DFT results

Task: estimate the hybrid DFT (HSE06) result for HfLa3LiO9Ti (P-1).
Answer: computed E_g^dir 5.25 eV and computed E_g^SOC 5.24 eV

Q: What does DFT (r2SCAN) give for CuO6P2 (C2/c) (remark: the magnetic order is undecided)?
A: The maximum on-site magnetic moment is 0.76 Bohr magnetons, the net magnetization is 0.00 T and the E(lowest non-FM order) − E(FM) is -4 meV per magnetic atom.

Task: estimate the DFT (LDA) result for Fe6Ti2W5 (R-3m) (remark: the magnetic order is undecided).
Answer: maximum on-site magnetic moment 0.55 Bohr magnetons, net magnetization 0.00 T, magnitude of the spin polarisation P at the Fermi energy 0.00 % and E(lowest non-FM order) − E(FM) -3 meV per magnetic atom

Task: estimate the DFT (r2SCAN) result for Ca3RhBi3 (R3c).
Answer: D_calc 7.14 g/cm3, E_hull (compound itself excluded from the hull) 178 meV per atom, E_coh 3.30 eV/atom and electronic density of states at the Fermi level N(E_F) 0.27 per eV per atom

Q: What does rev-vdW-DF2 give for CH2ClF (P21)?
A: The D_calc is 1.70 g/cm3 and the E_hull (compound itself excluded from the hull) is 226 meV per atom.

In experiments on Sr3N2 (phase not stated), the formation enthalpy is -390.8 kJ/mol.
Task: estimate the DFT (r2SCAN) result for Sr3N2 (Ia-3) (no spin).
Answer: formation energy from the elements -0.66 eV/atom

Task: estimate the r²SCAN+rVV10 result for CN4Ni2Zr (R-3m).
Answer: formation energy from the elements -0.30 eV/atom

Task: estimate the DFT (r2SCAN) result for CaMoO5Sr (P212121).
Answer: computed E_g^dir 3.39 eV

Task: estimate the r²SCAN+rVV10 result for F7NbSc (P42/mnm).
Answer: D_calc 3.55 g/cm3, E_hull (compound itself excluded from the hull) 51 meV per atom and E_coh 5.58 eV/atom

Q: What does DFT (r2SCAN) give for CoP4Sr5 (P1)?
A: The formation energy from the elements is -1.10 eV/atom.

Task: estimate the r²SCAN+rVV10 result for Au2O3Se3S (P1).
Answer: cell volume per atom 19.6 Å³ per atom

Q: What does DFT (r2SCAN) give for Heusler Cu2HfAl (Fm-3m)?
A: The formation energy from the elements is -0.36 eV/atom.